Calculated properties

Q: What does r2SCAN give for Sb-site P at the 30° Ga-core Shockley partial in GaSb [F-43m] (Burgers vector 1/6⟨112⟩, line along ⟨110⟩, glide plane (111), core structure: glide set, with its core atoms paired along the line, one defect per 17.3 Å of line)?
A: The distance between P and its closest neighboring atom at the core, charge 0 is 2.39 Å, the Löwdin Q(P), core site, charge state 0 is -0.04 e, the distance of the lowest-energy site from the dislocation core centre, charge state 0 is 6.8 Å and the Voronoi excess volume, before segregation, of its most favourable core site at charge 0 is -2.5 %.